compound; space group; method; calculated gap between filled and empty bands at the mesh's k-points, which can be wider than the band gap (0 if under 0.1 eV) [eV]
V2AlO5; Cmcm; PBE+U; 0.40
Co2Hg3Tl; Fd-3m; DFT (PBE); 0.00